Calculated properties

wurtzite AlN in which Hf replaces 8.33% of the cations and C replaces 8.33% of the anions, stress-free, Al₄₄Hf₄C₄N₄₄ SQS supercell, one configuration by DFT-PBEsol -> longitudinal sound velocity v33^D 9.29 km/s
wurtzite AlN co-doped with Mg (16.7% of cation sites) and Hf (16.7% of cation sites), (0001)-oriented film at -2% biaxial strain, single Al₃₂Mg₈Hf₈N₄₈ special quasirandom structure by DFT-PBEsol (remark: not checked against measurements) -> longitudinal sound velocity v33^D 7.77 km/s
wurtzite GaN with Zn on 12.5% of the cation sites and Zr on 12.5% of the cation sites, stress-free, one quasi-random Ga36Zn6Zr6N48 cell by r2SCAN+rVV10 (remark: not checked against measurements) -> longitudinal sound velocity v33^D 7.13 km/s
wurtzite-type ZnO with calcium substituted on 8.33% of the cation sites, stress-free, Zn₄₄Ca₄O₄₈ SQS supercell, one configuration by DFT-PBEsol (remark: not checked against measurements) -> longitudinal sound velocity v33^D 6.13 km/s
wurtzite AlN co-doped with Ca (16.7% of cation sites) and Ta (8.33% of cation sites), stress-free, Al₃₆Ca₈Ta₄N₄₈ SQS supercell, one configuration by DFT (LDA) -> longitudinal sound velocity v33^D 8.15 km/s
wurtzite Al₀.₇₅Sc₀.₂₅N in which Hf replaces 8.33% of the cations and C replaces 8.33% of the anions, stress-free, Al₃₂Sc₁₂Hf₄C₄N₄₄ SQS supercell, one configuration by DFT-PBEsol -> longitudinal sound velocity v33^D 7.83 km/s
wurtzite AlN with B on 12.5% of the cation sites and Y on 12.5% of the cation sites, stress-free, one quasi-random Al36B6Y6N48 cell by DFT-HSE06 -> longitudinal sound velocity v33^D 9.19 km/s
wurtzite GaN with Lu on 16.7% of the cation sites, (0001) film at -3% biaxial strain, one quasi-random Ga40Lu8N48 cell by DFT (LDA) (remark: not checked against measurements) -> longitudinal sound velocity v33^D 7.05 km/s